First-principles data

Within r2SCAN, the (11-20) face of KAsF6 (potassium hexafluoroarsenate(V)) in R-3, rhombohedral (11.1 Å film) is found to have a γ_surf of 0.12 J/m2.
Within PBEsol, rhombohedral elemental bismuth(11-20) surface (4.6 Å film) is found to have a γ_surf of 0.35 J/m2. As measured, Bi (phase not stated) has a mean surface energy of 0.55 J/m² (523 K, approximate value).
The (100) surface of AlSb in Cmcm (5.5 Å film) was studied in PBE+D4+SOC (remark: doubtful: it includes the strain energy of another functional's geometry), where its γ_surf equals 0.56 J/m2.
ReFe3(0001) surface in P6_3/mmc, hexagonal (6.0 Å film) was studied in PBE (remark: doubtful: it includes the strain energy of another functional's geometry), where its γ_surf equals 2.99 J/m2.